HSE06-D3(BJ)//r2SCAN+rVV10 gives the reaction Hf* + F* + H(Me2amd)(g) → Hf(Me2amd)* + HF(g) (Me2amd = N,N'-dimethylacetamidinate) at a top Hf atom (originally bonded to 6 F; already out on the surface, 6.3 Å from its lattice site) on fluorinated monoclinic HfO2(-111), with 18.3 F per nm² (in a rebuilt form of the surface, 1.31 nm² cell) (remark: not checked against measurements; the surface has many rebuilt forms, and lower ones may exist; the surface is metastable, as it has a lower form) a reaction energy of the ligand's uptake of -0.14 eV.